DFT results

At the r²SCAN with semicore states level, an O atom (bonded to 1 Ga and 2 Zn at 1.88 to 1.98 Å) in amorphous Ga-Zn-O with Ga:Zn = 1:5 (quenched, defect-free, sample ID 6) (remark: such values missed their lab check; a learned potential made the glass) shows a ¹⁷O quadrupole coupling constant (C_Q) of 3.51 MHz.